r2SCAN predicts that SiC (space group F-43m) (in biaxial tension in (110), equal strains in the plane, free along its normal) (remark: not checked against measurements) has an ideal biaxial strength (first maximum of the true stress) of 46.5 GPa, a nominal equibiaxial strain at the stress maximum of 18 % and a σ$_{ideal}$/M$_{biaxial}$ of 0.079.